Crystal; Space group; Case; Method; Remark; Result
hexagonal ScCoGe(10-10) slab; No. 189; 5.5 Å film; HSE12s; -; "mean density of states in a window of roughly ±0.2 eV centred on E_F 0.455 states/eV per atom; spin polarization near E_F -16.67 %; max. atomic spin moment m_s 1.987 μB"
orthorhombic LaYPt2(010) slab; No. 38; 11.5 Å film; MS-B86bl; -; mean density of states in a window of roughly ±0.2 eV centred on E_F 0.756 states/eV per atom
orthorhombic In2Sn5(100) slab; No. 71; 6.7 Å film; GAM; doubtful; mean density of states in a window of roughly ±0.2 eV centred on E_F 0.507 states/eV per atom
Hf4CuZn; P4/mcc; (101) surface, 5.9 Å film; r²SCAN; -; mean density of states in a window of roughly ±0.2 eV centred on E_F 1.194 states/eV per atom
tetragonal TiTa2Ru4Al(110) slab; No. 123; 10.9 Å film; r²SCAN; -; mean density of states in a window of roughly ±0.2 eV centred on E_F 0.446 states/eV per atom
tetragonal HfNb2Mo(110) slab; No. 123; 9.1 Å film; LDA; -; mean density of states in a window of roughly ±0.2 eV centred on E_F 1.010 states/eV per atom
monoclinic Zr3MoC2N2(010) slab; No. 8; 4.8 Å film; HSE06; -; mean density of states in a window of roughly ±0.2 eV centred on E_F 0.253 states/eV per atom
trigonal Pd2AgSn2(10-10) slab; No. 164; 11.8 Å film; LDA; -; mean density of states in a window of roughly ±0.2 eV centred on E_F 0.396 states/eV per atom
tetragonal Hf4RuRh3(100) slab; No. 139; 6.8 Å film; r²SCAN; -; mean density of states in a window of roughly ±0.2 eV centred on E_F 0.706 states/eV per atom
tetragonal PtPd8(001) slab; No. 139; 7.8 Å film; HSE06; -; mean density of states in a window of roughly ±0.2 eV centred on E_F 1.118 states/eV per atom
rhombohedral Ta2Nb5Co6(10-11) slab; No. 166; 12.6 Å film; PBEsol; -; mean density of states in a window of roughly ±0.2 eV centred on E_F 1.280 states/eV per atom
monoclinic MgTi5N6(010) slab; No. 12; 13.4 Å film; PBEsol; -; mean density of states in a window of roughly ±0.2 eV centred on E_F 0.362 states/eV per atom